DFT results

Crystal, Symmetry, Case, Functional, Remark, Result
gas-phase dissociative ionization e⁻ + WO2(OMe)2 → WO(OMe)2 + O⁺ + 2 e⁻, -, -, r2SCAN-D4//ωB97X-D3(BJ), not checked against measurements, thermochemical threshold E_th(0 K) 20.99 eV
adsorbed HBr on bare Pd(111), -, "coverage 0.95 per nm², reacted: split into Br (on Pd) and H (on Pd), 1 Br-H bond opened", r2SCAN+rVV10, this method missed its lab check, reactive adsorption energy relative to the gas-phase molecule (negative = exothermic) -2.33 eV
2H-AlN, -, "C atom occupying a N lattice site paired with H in an interstitial position, charge +1, spin 1/2, about Cs symmetry, nucleus: Al with 3 N at 1.84 to 1.85 Å and 1 C at 2.22 Å, 2.22 Å from the atom with the most spin", HSE06, the isotropic part lacks core polarization, principal ²⁷Al hyperfine coupling of smallest magnitude -10.4 MHz; principal ²⁷Al hyperfine coupling of second-largest magnitude -42.9 MHz; largest-magnitude principal value of the ²⁷Al hyperfine tensor -42.9 MHz
MoP, P-6m2, "free-standing 1.18 nm diameter [0001] nanowire, 24 atoms per repeat, as Mo12P12", r2SCAN, not checked against measurements, excess energy with respect to bulk at 0 K 0.729 eV/atom; effective surface energy γ_eff at 0 K (excess energy per nominal area) 2.38 J m-2
quartz (SiO2), #154, "S atom occupying an O lattice site, net spin 1 μB at charge +1 and 0 μB at charge 0", DD-r2SCAN, such values missed their lab check, "classical (Franck-Condon) emission energy for radiative electron capture at charge +1 6.17 eV; vertical photoionisation energy for electron release from charge state 0 8.50 eV; vertical luminescence energy for valence-band hole capture, initial defect charge 0 2.08 eV; vertical photoionisation energy for hole release from charge state +1 4.41 eV"
neutral Rb atom interacting with a neutral Tc atom in vacuum, -, "lowest electronic state found, relative to the separate atoms", scalar-relativistic LDA, not checked against measurements, interatomic potential at 0.8 Å 480.8 eV; interatomic potential at 0.9 Å 302.6 eV; interatomic potential at 1 Å 190.9 eV; interatomic potential at 1.1 Å 120.9 eV; interatomic potential at 1.2 Å 77.20 eV; interatomic potential at 1.3 Å 49.79 eV
diamond cubic Si, #227, "Ge on a lattice site paired with Zn on a lattice site, charge 0, spin 1, about Cs symmetry, nucleus: Si with 4 Si at 2.36 to 2.37 Å, 6.68 Å from the atom with the most spin, mean of 2 alike", HSE06, the ground state is unsure; the isotropic part lacks core polarization, A_iso(²⁹Si) -5.64 MHz; anisotropic ²⁹Si hyperfine constant b (A∥ = a + 2b) -2.36 MHz
antipolar orthorhombic (Pbca) HfO2 with Ca on 3.12% of the cation sites and compensating vacancies on 1.56% of the O sites, -, "clamped to the polar phase's (111) plane at 0% biaxial strain, in its own lowest orientation, one quasi-random Hf31CaO63 cell", HSE06 on r2SCAN+rVV10 geometries, not checked against measurements, highest occupied state relative to that of the polar Pca2_1 film (anion alignment) -0.09 eV; conduction band minimum relative to that of the polar Pca21 film (aligned at the anions) 0.15 eV
amorphous indium gallium zinc oxide with an atomic ratio of In:Ga:Zn = 5:1:3, -, "O atom (bonded to 4 In; 3.61 Å from the defect) at interstitial H (charge -1; as a hydroxyl; nearest metals Zn at 2.7 Å, In at 2.8 Å, In at 2.8 Å, In at 2.8 Å and Zn at 2.9 Å)", HSE06 on r2SCAN geometries, "such values missed their lab check; a learned potential made the glass; it may ionize in a larger cell; metals trap two of the electrons, and in HSE06 such forms are almost never as stable as charge +1; includes a lasting rearrangement of the glass", ¹⁷O QCC (C_Q) 2.03 MHz
"Ge-substituted Pca2₁ ZrO2, 3.12% of cation sites", -, "stress-free, one quasi-random Zr31GeO64 cell, uniform polarization reversal with oxygen crossing the cation planes, through Pbcm", HSE06 on r2SCAN+rVV10 geometries, -, calculated energy gap (at the transition state) 5.19 eV
SiH2OH adspecies on the Si termination of Mo5Si3(110), -, -, RPBE//rev-vdW-DF2, the same calculation in rev-vdW-DF2 missed its lab check, "formation energy referenced to gas-phase H2O, SiH4 and H2 -1.43 eV"
CoAl, Pm-3m, "free-standing 1.2 nm thick (110) film, 6 atomic layers, with 8.9 H atoms/nm² adsorbed in an ordered layer on the top face", r2SCAN on rescaled PBEsol geometries, this method missed its lab check on elements' work functions, average work function of the top and bottom surfaces 4.78 eV